Computed values

Crystal & Space group & Method & Cell volume per atom [Å³ per atom] \\
\hline
RhGe4P4 & P1 & r²SCAN & 19 \\
YPd3Si & P4mm, no. 99 & r²SCAN & 18 \\
KLiSiAs2 & C2/m, no. 12 & r²SCAN & 23 \\
AgRhF4 & Cmmm, no. 65 & r²SCAN & 15 \\